Computed values

At the HSE03+SOC level, ScPdCuZn (space group #216) shows a volume of 15.6 Å³ per atom. At the CHGNet 0.3.0 (machine-learned potential) level, B2AsP (space group #115) (superlattice, 3/3 stacking) shows a volume of 12.8 Å³ per atom. According to LDA, MgCd2Zn (space group Fm-3m) has a volume of 18.0 Å³ per atom. At the r2SCAN level, AgCuGa4 (space group #123) shows a volume of 17.4 Å³ per atom.